compound & space group & theory & result \\
\hline
Ba$_{3}$Sr$_{2}$Ca$_{2}$In$_{4}$ & P$\bar{3}$m1, trigonal & r²SCAN & states at the Fermi level per eV per atom of its element (Ba 5d) 0.31; states at the Fermi level per eV per atom of its element (Sr 4d) 0.30; states at the Fermi level per eV per atom of its element (Ca 3d) 0.19; states at the Fermi level per eV per atom of its element (In 5s) 0.023; states at the Fermi level per eV per atom of its element (In 5p) 0.50 \\
Mg$_{3}$HfTi$_{2}$N$_{6}$ & C2/m, monoclinic & r²SCAN & cohesive energy with spin-orbit coupling 5.68 eV/atom \\